Calculations on trigonal KW3Cl9 (P-31m) with r²SCAN+U yield a hole effective mass in the ab plane of 7.3 m_e and a hole effective mass along the c axis of 4.9 m_e.
Calculations on rhombohedral CaV2O4 (R3m) with r²SCAN+U yield a hole effective mass in the ab plane of 7.6 m_e and a hole effective mass along the c axis of 11 m_e.
Calculations on triclinic Mn5Fe(PO4)6 (P1) with r²SCAN+U yield a m* of holes at 12° from the normal to (001) of 2.0 m_e, a hole mass 12° off [111] of 5.9 m_e and a hole mass 10° off [1−10] of 22 m_e.
Calculations on trigonal Ba3Lu2IrO9 (P-3m1) with DFT (r2SCAN) yield a hole effective mass in the ab plane of 2.7 m_e and a hole effective mass along the c axis of 4.5 m_e.
With DFT (r2SCAN), we obtain for triclinic La2Sb2O7 (P1) a valence-band hole effective mass at an angle of 6° to the reciprocal axis a* of 1.2 m_e, a hole mass 11° off [011] of 2.7 m_e and a hole mass 10° off [01−1] of 11 m_e.
Calculations on triclinic C7H10N6O8S (P-1) with r²SCAN+rVV10 yield a hole mass 3° off [101] of 18 m_e.
With r²SCAN+rVV10, we obtain for monoclinic CuTcBr6 (C2/m) a hole mass 13° off [10−1] of 1.3 m_e and a hole mass 13° off [101] of 3.0 m_e.
Calculations on clinoatacamite (Cu2(OH)3Cl) with DFT (r2SCAN) yield a hole effective mass along a of 2.1 m_e.
With r²SCAN+U, we obtain for orthorhombic CeCoO3 (Cmcm) a hole effective mass along the c axis of 1.7 m_e, a hole effective mass along a of 3.7 m_e and a m*_h,b of 7.2 m_e.
With r²SCAN+rVV10, we obtain for orthorhombic CsNa2Sn2Cl7 (Imm2) a hole effective mass along a of 0.21 m_e and a hole effective mass along the c axis of 0.26 m_e.
Calculations on monoclinic Bi4ZnO9 (P2/c) with DFT (r2SCAN) yield a m*_h,b of 2.8 m_e, a hole mass 12° off [101] of 4.6 m_e and a hole mass 10° off [10−1] of 17 m_e.
With r²SCAN+rVV10, we obtain for orthorhombic SnS (Fddd) a hole effective mass along the c axis of 0.12 m_e, a m*_h,b of 0.31 m_e and a hole effective mass along a of 0.64 m_e. Experimentally, SnS (orthorhombic, Pnma) has a hole mass of 0.95 m_e (density-of-states) and a hole mass of 0.2 m_e (single crystal, in the basal plane, infrared free-carrier reflection).
With r²SCAN+U, we obtain for LiCr(PO4)(OH) (P-1) a hole effective mass m_h* at 8° from [010] of 1.7 m_e, a hole mass 20° off [111] of 4.1 m_e and a hole mass 10° off [10−1] of 46 m_e.
Calculations on monoclinic Co3(AsO4)2 (P21/c) with r²SCAN+U yield a m*_h,b of 13 m_e and a hole mass 23° off [10−1] of 20 m_e.
Calculations on tetragonal CsRbCa2P2 (P4mm) with r²SCAN+rVV10 yield a hole effective mass in the ab plane of 2.5 m_e and a hole effective mass along the c axis of 0.53 m_e.
With r²SCAN+rVV10, we obtain for monoclinic SrAgTaS4 (P21/m) a valence-band hole effective mass at an angle of 14° to the reciprocal axis a* of 0.90 m_e, a m*_h,b of 3.1 m_e and a hole eff. mass (14° from c) of 4.2 m_e.